{"compound": "CdZr4(PO4)6", "space_group": "R-3", "system": "at 300 K", "method": "r2SCAN", "intragranular κ_lat along the a axis (grain size 100 nm) [W/(m K)]": 1.5, "κL along b in a single 100 nm grain [W/(m K)]": 1.5}
{"compound": "Sr2BN2Br", "space_group": "R-3m", "system": "T = 300 K", "method": "r2SCAN", "intragranular κ_lat along the a axis (grain size 100 nm) [W/(m K)]": 6.0, "κL along b in a single 100 nm grain [W/(m K)]": 6.0, "grain-interior phonon thermal conductivity parallel to c at 100 nm grain size [W/(m K)]": 2.5}
{"compound": "K3NpO4(OH)2·2H2O", "space_group": "P21/c", "system": "T = 300 K", "method": "r2SCAN", "intragranular κ_lat along the a axis (grain size 100 nm) [W/(m K)]": 0.86}
{"compound": "CaH4C4O6", "space_group": "C2221", "system": "at 300 K", "method": "r2SCAN", "intragranular κ_lat along the a axis (grain size 100 nm) [W/(m K)]": 2.1, "κL along b in a single 100 nm grain [W/(m K)]": 1.9}
{"compound": "Cd2Ru(CN)6", "space_group": "P-31m", "system": "at 300 K", "method": "r2SCAN", "intragranular κ_lat along the a axis (grain size 100 nm) [W/(m K)]": 1.8, "κL along b in a single 100 nm grain [W/(m K)]": 1.8, "grain-interior phonon thermal conductivity parallel to c at 100 nm grain size [W/(m K)]": 2.2}
{"compound": "Co(VO)2(PO4)2·4H2O", "space_group": "P-1", "system": "T = 300 K", "method": "r2SCAN+U", "intragranular κ_lat along the a axis (grain size 100 nm) [W/(m K)]": 3.5, "κL along b in a single 100 nm grain [W/(m K)]": 3.4}
{"compound": "AgFe(SeO4)2", "space_group": "C2/m", "system": "T = 300 K", "method": "r2SCAN+U", "κL along b in a single 100 nm grain [W/(m K)]": 1.9}
{"compound": "MgSeO3·2H2O", "space_group": "P21/c", "system": "T = 300 K", "method": "r2SCAN", "intragranular κ_lat along the a axis (grain size 100 nm) [W/(m K)]": 2.9}
{"compound": "ZnS2O6F2", "space_group": "P-3", "system": "T = 300 K", "method": "r2SCAN+rVV10", "intragranular κ_lat along the a axis (grain size 100 nm) [W/(m K)]": 2.1, "κL along b in a single 100 nm grain [W/(m K)]": 2.1, "grain-interior phonon thermal conductivity parallel to c at 100 nm grain size [W/(m K)]": 0.72}
{"compound": "Mg4B2S6O25", "space_group": "P-3", "system": "T = 600 K", "method": "r2SCAN", "grain-interior phonon thermal conductivity parallel to c at 100 nm grain size [W/(m K)]": 1.9}
{"compound": "SrTc2O8", "space_group": "R-3", "system": "T = 300 K", "method": "r2SCAN", "intragranular κ_lat along the a axis (grain size 100 nm) [W/(m K)]": 1.4, "κL along b in a single 100 nm grain [W/(m K)]": 1.4, "grain-interior phonon thermal conductivity parallel to c at 100 nm grain size [W/(m K)]": 1.2}
{"compound": "FeGa2(PO4)3", "space_group": "C2", "system": "T = 300 K", "method": "r2SCAN+U", "intragranular κ_lat along the a axis (grain size 100 nm) [W/(m K)]": 2.1, "κL along b in a single 100 nm grain [W/(m K)]": 2.2, "grain-interior phonon thermal conductivity parallel to c at 100 nm grain size [W/(m K)]": 3.2}